Simulation summary

Compound & Space group & System & Method & Remark & Result \\
\hline
ZrV$_{2}$N$_{3}$ & #164 & (10$\bar{1}$0) surface plane, film thickness 5.2 Å & DFT-PBEsol & - & density of electronic states g(E) within roughly 0.2 eV on either side of the Fermi level 0.489 states/eV per atom \\
LiAu3 & - & (111) film, about 9 Å thick, with Hg for the outermost Au & DFT-PBEsol & - & density of electronic states g(E) within roughly 0.2 eV on either side of the Fermi level 0.187 states/eV per atom \\
Ag & R-3m & (11-20) surface, 7.1 Å film & DFT-r2SCAN & - & density of electronic states g(E) within roughly 0.2 eV on either side of the Fermi level 0.251 states/eV per atom \\
rock-salt nickel oxide & - & (001) surface plane, film thickness 6.1 Å & PBEsol+U & doubtful & density of electronic states g(E) within roughly 0.2 eV on either side of the Fermi level 0.698 states/eV per atom \\
Fe3Ni2 & C2/m & (100) surface, 5.8 Å film & DFT-PBEsol & - & density of electronic states g(E) within roughly 0.2 eV on either side of the Fermi level 1.117 states/eV per atom; spin polarization near the Fermi level -65.45 %; max. atomic spin moment m$_{s}$ 2.776 μB \\
CuO (cupric oxide) & #131 & - & LDA+U & - & density of electronic states g(E) within roughly 0.2 eV on either side of the Fermi level 0.501 states/eV per atom; mean carrier speed at the Fermi energy 3.429 10⁵ m/s \\
RuCoSi$_{2}$ & #123 & (110) surface plane, film thickness 4.1 Å & DFT-PBEsol & - & density of electronic states g(E) within roughly 0.2 eV on either side of the Fermi level 0.744 states/eV per atom \\
D022 vanadium trialuminide & - & (100) surface plane, film thickness 3.8 Å & DFT-PBE & - & density of electronic states g(E) within roughly 0.2 eV on either side of the Fermi level 1.248 states/eV per atom \\
B2 cobalt aluminide & #221 & (110) surface plane, film thickness 12.1 Å & DFT-r2SCAN & - & density of electronic states g(E) within roughly 0.2 eV on either side of the Fermi level 0.485 states/eV per atom \\
Fe & - & (001) film, about 10 Å thick & DFT-PBE & - & density of electronic states g(E) within roughly 0.2 eV on either side of the Fermi level 1.160 states/eV per atom; spin polarization near the Fermi level -12.43 %; max. atomic spin moment m$_{s}$ 2.920 μB \\
TiMoCoAu & #99 & (110) surface plane, film thickness 9.0 Å & DFT-PBE & - & density of electronic states g(E) within roughly 0.2 eV on either side of the Fermi level 1.216 states/eV per atom \\
LaNi$_{2}$Si$_{2}$ & #139 & (100) surface plane, film thickness 4.1 Å & DFT-PBEsol & doubtful & density of electronic states g(E) within roughly 0.2 eV on either side of the Fermi level 0.829 states/eV per atom \\